First-principles data

We ran r²SCAN+rVV10 on CoS2 (100) [Pa-3]/Bi (0001) [R-3m] and found that its interface separation energy is 0.46 J m-2, its closest atomic contact across the interface is 3.04 angstrom and its contact potential difference (CPD) is 0.55 eV.
When Ni2Ga3 on 6H-SiC (0001) is calculated with r²SCAN with HSE06 band edges (remark: this method failed its lab check), the electron Schottky barrier is 1.03 eV and the hole Schottky barrier is 1.88 eV.
We ran r²SCAN+rVV10 on Rh (001) on top of GeO2 (0001) (quartz structure) (remark: this method failed a lab check: a work of adhesion's change between two substrates) and found that its work of interfacial separation per unit area is 0.49 J m-2, its work of adhesion (lesser of the work of separation and twice the metal surface energy) is 0.49 J m-2 and its angle of contact is 147 degrees.
When TiN (001) on top of MoSi2 (110) (molybdenum disilicide type) is calculated with r²SCAN+rVV10, the work of interfacial separation per unit area is 2.11 J m-2, the work of adhesion (lesser of the work of separation and twice the metal surface energy) is 2.11 J m-2, the angle of contact is 79 degrees and the interface spacing is 1.90 angstrom.